[DFT-PBEsol] Ti2W4Tc [I4/mmm]: ρ = 14.42 g/cm³, DOS at E_F = 0.54 per eV per atom
[crystal optics for second-harmonic generation (r²SCAN+rVV10's bands, shifted to HSE06's gap)] SbB5As4O20 [I-4], wavelength: 1064: SHG walk-off angle (best PM direction, 1064 nm fundamental) = 0.5 degrees, birefringence at 1064 nm = 0.022, short-wavelength phase-matching limit of the SHG output = 497 nm
[r²SCAN+rVV10] TlIF [C2/m]: frequency of the softest optical mode at the Brillouin-zone center = 30 cm^-1, maximum zone-center phonon frequency with LO-TO splitting = 328 cm^-1
[DFT-HSE06] gallium niobate [C2/m]: calculated band-gap energy = 5.12 eV
[DFT-HSE06] RbSeO2F [P21/m]: calculated band-gap energy = 4.96 eV
[DFT-r2SCAN] L12 YIn3: E_form = -0.53 eV per atom
[DFT-r2SCAN] BeSi2CN2 [Cm]: ρ = 3.22 g/cm³, cohesive energy = 5.98 eV per atom
[r²SCAN+rVV10] NaAlSe2 [Fdd2]: ρ = 3.46 g/cm³, cohesive energy = 3.78 eV per atom
[DD-r²SCANH with spin-orbit coupling] rhodium(III) oxide [Pbcn]: DD-r²SCANH E_g(min. direct) − E_g(fundamental) = 0.00 eV
[DFT-r2SCAN] ZnTeO3 [P63]: total magnetic moment per atom = 0.00 Bohr magnetons per atom
[r²SCAN+rVV10, from the optical spectrum] NaSc4Se5 [I4/m]: plasma frequency of the Drude term = 3.81 eV
[DFT-r2SCAN] K3InF6 [R-3] (remark: without LO-TO splitting): top zone-centre optical mode = 492 cm^-1
[DD-RSH-CAM with spin-orbit coupling] cesium potassium antimonide [Fm-3m]: calculated band-gap energy = 1.95 eV [lab value: band gap = 1.0 eV (cubic, AlCu2Mn type, p-type)]
[DFT-HSE06] potassium triborate [C2]: calculated band-gap energy = 7.23 eV
[DFT-r2SCAN] TiIrSi [Pnma]: total magnetic moment per atom = 0.00 Bohr magnetons per atom
[DFT-r2SCAN] Zr2Ta3Al [R-3c]: average volume per atom = 19.6 Å³/atom
[DFT-r2SCAN] Ra2PdZrO6 [Fm-3m]: total magnetic moment per atom = 0.00 Bohr magnetons per atom
[DFT-PBEsol] ordered Sn0.5Si0.5F3 [P1]: total magnetic moment per atom = 0.00 Bohr magnetons per atom
[DFT-r2SCAN] LiNdTi2O6 [Pmc2_1]: frequency of the most intense infrared-active mode = 263 cm^-1, IR intensity of the strongest mode = 2010 km/mol per formula unit, summed intensity of all IR-active modes per unit volume = 138.77 km/mol per Å³, ratio of strongest-line to total infrared intensity (I_max/I_tot) = 13 %, frequency of the highest optical mode at q = 0 neglecting LO–TO splitting = 816 cm^-1
[r²SCAN with independent particles and r²SCAN's gap] Cs2OsWO8 [I-42m], gap: own, wavelength: 589, thickness: 500: electronic contribution to the relative permittivity at the independent-particle level = 3.99
[DFT-r2SCAN] RbCl3 [Pnma]: high-frequency dielectric constant = 3.08
[phonons alone in PBEsol, at 300 K] Li4Mg2AlSi [P-4m2]: electron mean free path at 300 K = 17.6 nm
[DFT-r2SCAN] Ca3(SeO3)2Cl2 [C2/m]: clamped-ion permittivity ε_∞ computed with the r2SCAN functional = 2.91
[DFT-PBEsol] PtInAl [R-3m]: average volume per atom = 19.3 Å³/atom
[DFT-r2SCAN] BaScO2(OH) [Pmc2_1]: ρ = 5.02 g/cm³, formation energy with respect to competing phases = 68 meV per atom, cohesive energy = 5.66 eV per atom
[DFT-r2SCAN] Ba3(PO4)2 [R-3m]: ρ = 5.22 g/cm³, formation energy with respect to competing phases = -144 meV per atom, cohesive energy = 5.89 eV per atom [lab value: density = 5.25 g/cm³]
[DFT-HSE06] Ba3CaMoO7 [P2_1]: calculated band-gap energy = 3.44 eV
[DFT-r2SCAN] TaIr [Pmma]: average volume per atom = 15.9 Å³/atom
[r²SCAN+rVV10, for the best-conducting or the mean polarisation] LiSb2Te [P4/mmm]: lowest plasmon energy for the most conductive or the average polarisation = 4.86 eV
[r²SCAN+rVV10] SrAu5 [P6/mmm]: energy width of the hyperbolic regime = 0.00 eV, CIELAB chroma C*_ab = 11, color coordinate L* = 81, CIELAB a* = 5, color coordinate b* = 10, minimum principal-axis plasma energy ħω_p,min = 4.99 eV
[DFT-PBE] ZrRu3C [Pm-3m]: total magnetic moment per atom = 0.00 Bohr magnetons per atom
[DFT-r2SCAN] Sc3RuC4 [Immm]: calculated band-gap energy = 0.00 eV